| compound | system | theory | remark | E_mix (reference: Sn2SSe and Ge2SSe sheets of the same type) [meV/atom] |
|---|---|---|---|---|
| Sn5GeS3Se3 | 2D sheet | rev-vdW-DF2 | doubtful: it includes the strain energy of another functional's geometry | -1.304 |